## AuSn (I4/mmm)
r2SCAN results
remark: doubtful
volumetric mass density: 11.37 g/cc
experimental value: AuSn (NiAs type, P63/mmc): density 11.6 g/cm³

## Sc<sub>4</sub>GeO<sub>8</sub> (C2/m)
r2SCAN results
volumetric mass density: 4.074 g/cc
avg. NN distance r<sub>NN</sub>: 1.967 Å
b lattice parameter: 3.093 Å
c-axis length: 9.903 Å
conventional unit-cell parameter β: 123.8 degrees
mean first-shell distance at the Sc site: 2.091 Å

## CuPtAl<sub>2</sub> (Cmmm)
r2SCAN results
volumetric mass density: 9.446 g/cc
avg. NN distance r<sub>NN</sub>: 2.622 Å
lattice constant a: 5.796 Å
b lattice parameter: 5.797 Å
c-axis length: 3.271 Å
average Cu-site bond length (12 nearest neighbors): 2.714 Å

## Sr<sub>2</sub>PdO<sub>4</sub> (Cmmm)
r2SCAN results
volumetric mass density: 4.910 g/cc
avg. NN distance r<sub>NN</sub>: 2.184 Å
lattice constant a: 7.357 Å
b lattice parameter: 9.619 Å
c-axis length: 3.304 Å
average Sr-site bond length (6 nearest neighbors): 2.488 Å